Computed values

gallium nitride, magnesium-for-gallium substitution neighboring an iron-for-gallium substitution, charge -1, spin 5/2, about Cs symmetry, nucleus: Ga with 4 N at 1.94 to 1.95 Å, 3.18 Å from the atom with the most spin
functional: DFT-HSE06
remark: the isotropic part lacks core polarization
gallium-69 hyperfine parameter along the principal axis of weakest coupling: 5.15 MHz
middle principal value of A(⁶⁹Ga) by magnitude: 5.93 MHz
⁶⁹Ga principal hyperfine coupling constant (largest in magnitude): 8.26 MHz